the third intermediate in the aqueous cleavage of the Ge-N bond of GeF3-NH2 (a cluster model of the oxidised surface of a nitride of Ge) by OH⁻, 3 further explicit waters, etchant at 1 mol/L, associative path; at this point: adduct | B3LYP-D4/C-PCM | Ge–N distance to the leaving group: 2.061 Å
the third intermediate in the aqueous cleavage of the Ge-N bond of GeF3-NHGe(OH)3 (a cluster model of the oxidised surface of a nitride of Ge) by OH⁻, 3 further explicit waters, etchant at 1 mol/L, associative path; at this point: adduct | B3LYP-D4/C-PCM | Ge–N distance to the leaving group: 1.915 Å